derived from G0W0@HSE06 run on Rb7Si2O7(NO3) (R3), start: HSE06 finished: Eg(G0W0) − Eg(HSE06) = 2.53 eV
derived from G0W0@HSE06 run on IO6Si3 (No. 166) finished: Eg(G0W0) − Eg(HSE06) = 2.41 eV
derived from G0W0@HSE06 run on Rb4S5W (No. 4), start: HSE06 finished: Eg(G0W0) − Eg(HSE06) = 1.06 eV
derived from G0W0@HSE06 run on As14Cs8MoS4 (No. 5), start: HSE06 finished: Eg(G0W0) − Eg(HSE06) = 0.86 eV
derived from G0W0@HSE06 run on B2S3 (No. 9), start: HSE06 finished: Eg(G0W0) − Eg(HSE06) = 1.53 eV
derived from G0W0@HSE06 run on Rb3S2Se (No. 71), start: HSE06 finished: Eg(G0W0) − Eg(HSE06) = 1.66 eV
derived from G0W0@HSE06 run on GaMg2N4Sb (No. 31) finished: Eg(G0W0) − Eg(HSE06) = 0.69 eV
derived from G0W0@HSE06 run on Cd5F5H6O7Tl (No. 6) finished: Eg(G0W0) − Eg(HSE06) = 1.06 eV
derived from G0W0@HSE06 run on Ruddlesden-Popper Ba2O4Sn finished: Eg(G0W0) − Eg(HSE06) = 0.91 eV